Simulation summary

hydroxylated β-Ga<sub>2</sub>O<sub>3</sub>(010) surface with 5.8 terminal and 5.8 bridging OH groups per nm², Br atom (bonded to Ga of the surface; accepting 3 H bonds from O) of reacted HBr (split into Br (on Ga) and H (on O)), θ = 0.73 nm⁻²; r2SCAN+rVV10 (remark: other products may be lower); interatomic distance of the Br-Ga bond (adsorbate to substrate) 2.65 Å; shortest H-bond length H···A (accepted from O) 2.32 Å; height h above the top non-H atom of the adsorbate-free slab 0.4 Å